cubic rhodium (Rh) in Fm-3m, adsorbed Cl* on the (111) facet, unreconstructed, with the B step (close-packed, with a triangular microfacet), on the vicinal (332) surface with terraces 12.3 Å wide, one Cl per 8.0 Å of step, with Cl at the step, in an fcc hollow, bonded to 2 Rh of the step's edge and 1 Rh of the terrace by RPBE on rescaled PBEsol geometries (remark: not checked against measurements) -> energy relative to its best terrace site -0.20 eV
hexagonal ruthenium (Ru) in P6<sub>3</sub>/mmc, adsorbed I* on the (0001) facet, unreconstructed, with the B step (close-packed, with a triangular microfacet), on the vicinal (01-19) surface with terraces 10.5 Å wide on average, between A and B steps in turn, one I per 8.1 Å of step, with I at the step, in an fcc hollow, bonded to 2 Ru of the step's edge and 1 Ru of the terrace by r2SCAN+rVV10 on rescaled PBEsol geometries (remark: not checked against measurements) -> energy relative to its best terrace site -0.16 eV